When the recoil ejection of GaCl from the surface of GaN(0001), with three Cl for every four top Ga atoms (kick along the outward normal to the group GaCl as a whole with ligands that it shared with its neighbours, which has 3 Ga-N, 1 Ga-Cl and 1 Cl-Ga bonds to the surface and whose Ga lies 2.12 Å below the highest atom, 1.05 nm² cell at 0 K, one trajectory after a recoil of 8.724 eV, the departing fragment being the kicked atoms with any ligands that hung on them, less any that have broken away) is calculated with r2SCAN molecular dynamics (remark: may be off, as the trajectory didn't conserve energy well), the magnetic moment within the departing fragment's atomic spheres at 14.48 fs is 0.00 μ_B, the magnetic moment within the departing fragment's atomic spheres at 30.21 fs is 0.00 μ_B, the magnetic moment within the departing fragment's atomic spheres at 49.86 fs is 0.00 μ_B, the magnetic moment within the departing fragment's atomic spheres at 75.12 fs is 0.00 μ_B, the magnetic moment within the departing fragment's atomic spheres at 106 fs is 0.00 μ_B and the magnetic moment within the departing fragment's atomic spheres at 148.1 fs is 0.00 μ_B.

We ran r2SCAN meta-GGA on an O atom (bonded to 3 Ga; 2.71 Å from the defect) at interstitial H (charge +1; as a hydroxyl; nearest metals Ga at 2.5 Å, Ga at 2.6 Å, In at 2.8 Å, Ga at 2.8 Å and In at 2.9 Å) in amorphous In-Ga oxide (In:Ga = 1:5) (remark: such values missed their lab check; a learned potential made the glass) and found that its ¹⁷O quadrupolar coupling constant C_Q is 5.59 MHz and its η_Q is 0.32.

When Zn on Hf's site in HfSiO4 in I41/amd (net spin 0 μB at charge 0 and 1 μB at charge -1, in a metastable form at charge -1) is calculated with DD-r2SCAN (remark: one charge is never the lowest (negative U)), the ε(0/-) − E_v is 1.90 eV and the E_c − ε(0/-) is 6.68 eV.

We ran HSE06 ΔSCF on a Si atom (bonded to 1 H at 1.42 Å and 3 N at 1.76 to 1.79 Å; 2.7 Å from the defect's centre; 2.2 Å into the amorphous Si3N4 from the interface at the metal face (0001) of Al0.25Ga0.75N) at interstitial H (charge -1; 0.9 Å into the amorphous Si3N4 from the interface at the metal face (0001) of Al0.25Ga0.75N) in a stack of Si3N4 on polar-face Al0.25Ga0.75N (remark: atoms' shifts narrowly missed their lab check; one small model of the interface; a bond of the stack has broken; the frozen core made Si's shifts 12% too large in test molecules) and found that its E_B − ⟨E_B⟩ for Si 2p (average taken inside the amorphous Si3N4 without the defect) is -1.30 eV.